According to r2SCAN+rVV10, a surface Ta atom (bonded to 5 N, and to C of the adsorbate; 0.5 Å below the adsorbate-free surface's top heavy atom) beside reacted CF4 (split into CF2 (on Ta) and 2 × F (on Ta)) on bare cubic TaN(100), distorted (coverage 0.65 per nm²) (remark: the thin slab distorts; the surface is metastable, as it has a lower form; other products may be lower) has a minimum Ta–N bond length of 2.20 Å, a d_max(Ta–N) of 2.37 Å and an interatomic distance of the Ta-C bond (substrate to adsorbate) of 2.09 Å.